| crystal | symmetry | theory | reflectance (450 nm) [%] | reflectance (550 nm) [%] | reflectance (633 nm) [%] | reflectance (650 nm) [%] |
|---|---|---|---|---|---|---|
| TiFe2Ir | F-43m | r²SCAN | 52 | 56 | 54 | 55 |
| Y4In2O | I4/mmm | r²SCAN | 44 | 44 | 51 | 50 |
| La3Rh9GeB2 | P-3m1 | r²SCAN | 50 | 54 | 55 | 56 |
| TiRhPtCu | F-43m | r²SCAN | 58 | 55 | 46 | 47 |
| YPdCu | Cmcm | r²SCAN | 47 | 48 | 56 | 57 |
| CaMg6Zr | P-6m2 | r²SCAN | 65 | 56 | 53 | 54 |
| Ir3GaAl2 | P4/mmm | r²SCAN | 41 | 43 | 47 | 48 |
| Sr2Sc2Bi2As | I4/mmm | r2SCAN+rVV10 | 43 | 38 | 39 | 39 |
| Ba2Ir5B4 | Fmmm | r²SCAN | 41 | 47 | 51 | 51 |
| CrCo2ZnN | P4/mmm | r²SCAN | 42 | 47 | 55 | 56 |
| ScRu4Ga3 | Pmmm | r²SCAN | 43 | 37 | 37 | 39 |
| Nb2Ni3Zn | Fmmm | r²SCAN | 64 | 59 | 57 | 57 |